Computed values

Q: What does GGA-PBEsol give for the (100) face of Sc₂Pd₂Sn (space group P4/mbm) (7.5 Å film)?
A: The surface energy is 1.53 J/m².

Task: estimate the HSE result for the (101) face of Zr₄CoPd (space group P4/mcc) (8.3 Å film) (remark: doubtful: it includes the strain energy of another functional's geometry).
Answer: surface energy 1.78 J/m²

Q: What does r²SCAN give for the (112̄0) face of KMgSbCl₆ (space group P312) (10.0 Å film)?
A: The surface energy is 0.18 J/m².

Task: estimate the r²SCAN result for the (001) face of SrRh₂As₂ (space group P2₁/c) (16.7 Å film).
Answer: surface energy 0.94 J/m²